When Ge$_{31}$TcTe$_8$Se$_{24}$ (R3m, rhombohedral) is calculated with r2SCAN+rVV10, the maximum atomic magnetic moment μ$_{max}$ is 0.75 Bohr magnetons and the saturation magnetisation μ_0M_s is 0.01 T.
We ran HSE06 on LiNd$_3$CuHf(SO$_4$)$_4$(TeO$_3$)$_4$ (P1, triclinic) (remark: 4f moments left out; the magnetic order is undecided) and found that its maximum atomic magnetic moment μ$_{max}$ is 0.77 Bohr magnetons and its saturation magnetisation μ_0M_s is 0.02 T.